HSE06@PBE run on InGa2N3 (P3m1) finished: computed bandgap energy = 1.4 eV
optB88-vdW run on Mn (manganese metal) (Im3̄m) (remark: not the ground state) finished: magnetic moment = 0.7 μ_B/atom